Computed values

A (010) slab of HgTe3Zn2 (space group Cc, No. 9) (19.8 Å thick layer) was studied in hybrid DFT (HSE06), where its ionization potential equals 5.55 eV. The (010) surface of Sc3Zn4Al2 (space group C2/m) (8.6 Å film) was studied in DFT-PBEsol, where its surface energy equals 1.63 J/m2. A (001) slab of AgAl (space group P2_1/m, No. 11) (6.6 Å thick layer) was studied in DFT-PBEsol (remark: doubtful), where its work function equals 4.36 eV. BaZnSeS (space group P2/m) was studied in hybrid DFT (HSE06), where its volume equals 33.6 Å³/atom. Within MS-B86bl, Ir2La3NiZn3 (space group P-62m, No. 189) is found to have a volume of 20.3 Å³/atom. The (001) surface of Ti2VSi6 (space group C222) (12.9 Å film) was studied in DFT-PBEsol, where its surface energy equals 2.07 J/m2. The (10-10) surface of β-SrCN2 (space group R-3m) (4.6 Å film) was studied in hybrid DFT (HSE06), where its mean distance to the nearest neighbour equals 1.528 Å, its distance between the film's outermost nuclei equals 3.403 Å and its shortest distance between two atoms equals 1.201 Å. TiSiO4 (space group P63mc) was studied in LAK (remark: doubtful: it includes the strain energy of another functional's geometry), where its energy of mixing from SiO2 and TiO2 in the P63/mmc structure equals 5.118 meV/atom. Within DFT (r2SCAN), Mn on the Co site (Mn_Co) in AgAl2Co (space group I-4m2, No. 119) (substituted fraction x = 1/9) (remark: doubtful: it includes the strain energy of another functional's geometry) is found to have a substitution energy of 0.01 eV. Within DFT-PBEsol, ordered Sc0.25In0.25Al0.5N (space group R-3m, No. 166) is found to have an elastic constant C13 of 94.08 GPa, an elastic constant C33 of 492.1 GPa, an elastic constant C44 of 134.2 GPa and a Poisson's ratio (Hill average) of 0.232. Within SCAN, a (100) slab of Ba4BrSbTe2 (space group I4/mmm, No. 139) (3.4 Å thick layer) is found to have an electron affinity of 1.89 eV. A neutral Sn-on-Te antisite defect (Sn_Te) in SeSnSrTe (space group Pmm2, No. 25) (32-atom host supercell, chemical potentials taken from the elemental phases) was studied in DFT (LDA) (remark: doubtful: it includes the strain energy of another functional's geometry), where its formation energy equals 2.71 eV. A neutral vacancy on the Si sublattice (V_Si) (next to 1 C) in CGeSi (space group Cm, No. 8) (36-atom host supercell) was studied in DFT (r2SCAN), where its density of states within about 0.4 eV of the Fermi level equals 0.155 states/eV per atom. A neutral vacancy on the Ge sublattice (V_Ge) in AgGeInO4 (space group I-4, No. 82) (28-atom host supercell) was studied in DFT (r2SCAN), where its mean outward shift of the defect site's first shell of neighbours equals 0.163 Å and its largest shift of a host atom equals 0.949 Å. Within optPBE-vdW, Ag substituting for Pt in CoPtNiAl3 (space group P4/mmm) (1 in 8) is found to have a density of states within about 0.4 eV of the Fermi level of 0.442 states/eV per atom. Within MS2, ordered Ga0.25Al0.75As0.5Sb0.5 (space group Pm, No. 6) is found to have a volume of 25.8 Å³/atom. Within BLYP, La on the Ba site (La_Ba) in BaCu2Ge2Y (space group P-3m1, No. 164) (substituted fraction x = 1/4) is found to have a density of states within about 0.4 eV of the Fermi level of 0.484 states/eV per atom. Within HSEsol, ordered Mg0.4Zn0.6S0.2Se0.8 (space group R3m, No. 160) is found to have a theoretical widest gap near the Fermi level of 2.560 eV and a theoretical gap between filled and empty levels of 2.560 eV. Within DFT (r2SCAN), a (001) slab of Zn3Zr2 (space group Cmcm, No. 63) (4.2 Å thick layer) is found to have a work function of 3.93 eV. A (010) slab of Cu2GeS2Se (space group Imm2, No. 44) (11.2 Å thick layer) was studied in HISS, where its ionization potential equals 5.55 eV. Te substituting for I (next to 2 Ca and 1 Sr) in a sheet of Sr2CaI6 (1 in 18) was studied in hybrid DFT (HSE06), where its electron affinity equals 4.92 eV. A (110) slab of AlAu2Zn2 (space group Cmc2_1, No. 36) (12.5 Å thick layer) was studied in HSE12, where its density of states within about 0.2 eV of the Fermi level equals 0.209 states/eV per atom. Within SevenNet-0 (machine-learned potential), MnW4 (space group I4/m, No. 87) is found to have a volume of 15.3 Å³/atom. Within DFT (r2SCAN), a (010) slab of F6In2Zr (space group C2/m, No. 12) (3.9 Å thick layer) is found to have an ionization potential of 7.00 eV. Al4CeNi (space group Cmcm, No. 63) was studied in DFT (r2SCAN) (remark: doubtful: the average over energy may be far from the value at the Fermi level itself, and can even change the other way), where its density of states within about 0.4 eV of the Fermi level equals 1.252 states/eV per atom. A (100) slab of ordered Cd0.8Zn0.2Te (space group I-4, No. 82) (5.1 Å thick layer) was studied in DFT (r2SCAN), where its theoretical smallest direct gap equals 2.043 eV. In experiments on Cd0.8Zn0.2Te (alloy, F-43m), the optical gap is 1.57 eV (300 K, transmission cut-on energy, optical transmission). MnN2W (space group P6_3/mmc, No. 194) was studied in DFT-PBEsol, where its lattice constant a equals 2.829 Å and its lattice constant c equals 10.59 Å. In experiments on MnN2W (P63/mmc), a = 2.922, c = 10.897 Å (β, X-ray powder diffraction). AuPt3Zn2 (space group P4/mmm, No. 123) was studied in DFT (r2SCAN), where its density of states within about 0.4 eV of the Fermi level equals 0.313 states/eV per atom. A (100) slab of Al3Cu8 (space group C2/m, No. 12) (4.0 Å thick layer) was studied in DFT-PBEsol, where its work function equals 4.53 eV. Within DFT (r2SCAN), Mg substituting for Mn in NbVMn2 (space group P4/mmm) (25% Mg) is found to have a density of states within about 0.4 eV of the Fermi level of 0.655 states/eV per atom. A (110) slab of AuBa2La (space group P4mm, No. 99) (11.1 Å thick layer) was studied in hybrid DFT (HSE06), where its work function equals 2.36 eV. Ge substituting for B (site 1 of 6) in B8N3P4As (space group Pmm2) (1 in 32) was studied in hybrid DFT (HSE06), where its theoretical widest gap near the Fermi level equals 0.528 eV, its theoretical gap between filled and empty levels equals 0.528 eV, its net spin moment of the cell equals 1 μB and its largest spin moment on one atom equals 0.172 μB.